Calculated properties

the cadmium cobalt oxide CdCo2O4 (No. 59) was studied in r²SCAN, where its mass density equals 6.612 g/cm³, its mean NN distance equals 1.942 Å, its lattice constant a equals 5.619 Å, its lattice parameter b equals 10.81 Å, its cell parameter along the c axis equals 4.868 Å and its average of the 6 shortest interatomic distances from the Cd site equals 2.338 Å.

Within GGA-PBEsol, the lanthanum iron cobalt oxide La2FeCoO6 (No. 15) is found to have a mass density of 7.321 g/cm³, a mean NN distance of 2.014 Å, a lattice constant a of 7.646 Å, a lattice parameter b of 7.594 Å, a cell parameter along the c axis of 7.635 Å and a conventional unit cell angle β of 90.84 deg.

BaZnC2O6 (No. 166) was studied in GGA-PBEsol, where its mass density equals 4.421 g/cm³, its mean NN distance equals 1.532 Å, its lattice constant a equals 5.017 Å, its cell parameter along the c axis equals 16.68 Å and its average of the 6 shortest interatomic distances from the Zn site equals 2.069 Å.

Within GGA-PBEsol, ordered AlAs0.5P0.5 (No. 156) is found to have a mass density of 3.057 g/cm³, a mean NN distance of 2.397 Å, a lattice constant a of 3.937 Å, a cell parameter along the c axis of 6.468 Å and an average of the 4 shortest interatomic distances from the P site of 2.391 Å.